Q: What does DFT-PBEsol give for neutral Bi_In (next to 4 Ag, 3 Bi and 8 In) in Ag-In-Bi compound Ag2In3Bi in #42 (36-atom cell, from the pure elements)?
A: The E_f is 0.27 eV.

Task: estimate the N12-SX result for a (110) surface slab of La-Au-Cu compound La2AuCu (about 8 Å thick (on the ordered crystal's own axes), with Hg for the outermost Au) (remark: doubtful: this k-mesh is coarse for a metal).
Answer: vacuum work function 2.83 eV

Task: estimate the DFT (LDA) result for a sheet of Zr2NbTe6 in C2/m (1 layer) (remark: doubtful: it includes the strain energy of another functional's geometry).
Answer: E_form -0.62 eV atom⁻¹

Q: What does r²SCAN+rVV10 give for neutral v_V in Cl4FK2V in #123 (32-atom cell, from the pure elements) (remark: doubtful: it includes the strain energy of another functional's geometry)?
A: The E_f is 6.75 eV.

Q: What does HSEsol give for Bi2Ge2Se5 in #8?
A: The computed lowest direct bandgap is 0.716 eV.

Q: What does DFT-r2SCAN give for a neutral O vacancy (next to 1 Mo and 1 Ti) in Ba3Ti2MoO9 in P-3m1 (30-atom cell)?
A: The average nearest-neighbor outward relaxation at the defect site is 0.143 Å and the largest host-atom relaxation distance is 0.190 Å.

Task: estimate the DFT-HSE06 result for neutral V_Yb (12-fold site) in ytterbium silicide YbSi3 in #139 (64-atom cell, Yb-rich) (remark: doubtful: it includes the strain energy of another functional's geometry).
Answer: E_f 2.67 eV

Q: What does DFT-r2SCAN give for the (001) surface of Ca8PtIn2 in C2/m (6.7 Å film)?
A: The γ_surf is 0.70 J m-2.

Task: estimate the DFT-HSE06 result for a rhenium-for-tin substitution in Cu3Au-type Pt3Sn (1 in every 8 substituted) (remark: doubtful).
Answer: total magnetic moment per cell 2.717 μB

As measured, Al2O3 (phase not stated) has a mean surface energy of 0.905 J/m² (polycrystal).
Task: estimate the DFT-HSE06 result for the (0 0 1) face of aluminum oxide Al2O3 in #14 (10.1 Å film).
Answer: γ_surf 1.32 J m-2

Q: What does DFT-r2SCAN give for the Ni-Ag-Au-In compound NiAg5Au2In16 in #23?
A: The E_form is -0.09 eV atom⁻¹.

Q: What does DFT-HSE06 give for neutral Sb_Ga (4-fold site) in strontium platinum gallium antimonide Sr2Pt4Ga3Sb in #115 (30-atom cell)?
A: The density of states N(E) averaged over approximately E_F ± 0.4 eV is 0.316 states/eV per atom.

Task: estimate the DFT-r2SCAN result for Fe2La3N3P2(1 0 0) surface in #139 (5.6 Å film) (remark: doubtful: the cells may differ in a second way, such as a distortion that only some of them made, so their differences needn't come from the stated change).
Answer: vacuum work function 2.65 eV

Task: estimate the DFT-HSE06 result for the (0 1 0) face of Y-Cu-Zn compound Y3Cu4Zn2 in #12 (6.4 Å film).
Answer: vacuum work function 3.52 eV

Q: What does DFT-HSE06 give for W_Nb in titanium tantalum niobium carbide Ti3Ta4NbC4 in #156 (1 in 4) (remark: doubtful: it includes the strain energy of another functional's geometry)?
A: The energy of substitution is 0.63 eV.

Task: estimate the optB86b-vdW result for the calcium tin telluride Ca2SnTe3 in #164 (remark: doubtful: it includes the strain energy of another functional's geometry).
Answer: E_form -1.22 eV atom⁻¹

Task: estimate the DFT-PBEsol result for the (0001) surface of Sc3S2 in R-3c (8.8 Å film).
Answer: computed energy gap 0.00 eV

Task: estimate the DFT-HSE06 result for As_P in CaO8P2Sn in #12 (1 in 6).
Answer: a-axis lattice constant 8.092 Å, unit-cell edge length b 5.314 Å, lattice parameter c 7.228 Å, mean distance between the dopant and its 4 nearest neighbours 1.679 Å and relative change in mean atomic volume 1.207 %

Task: estimate the DFT-PBEsol result for Ca substituting for Mg in Ba2SrMg in P4/mmm (1 in 8).
Answer: density of states N(E) averaged over approximately E_F ± 0.4 eV 1.319 states/eV per atom

Q: What does rVV10 give for neutral V_Ta (site 2 of 2) in Hf3S3Se7Ta2 in #156 (45-atom cell)?
A: The density of states N(E) averaged over approximately E_F ± 0.4 eV is 0.281 states/eV per atom.

Q: What does r²SCAN+SOC give for the (0 1 0) face of La-Zn-Al compound LaZnAl in #62 (9.3 Å film)?
A: The vacuum work function is 3.38 eV.

Task: estimate the DFT-HSE06 result for the Ca-Ga compound Ca5Ga in #123.
Answer: density of states N(E) averaged over approximately E_F ± 0.2 eV 0.640 states/eV per atom

Task: estimate the DFT-PBEsol result for Se substituting for Cl in EuFCl in P4/nmm (1 in 8).
Answer: a-axis lattice constant 4.023 Å, lattice parameter c 6.917 Å, mean distance between the dopant and its 13 nearest neighbours 3.238 Å and relative change in mean atomic volume 0.248 %

Task: estimate the DFT-HSE06 result for AgAuCl2Cs2F4 in #69.
Answer: atomic volume 24.5 Å^3/atom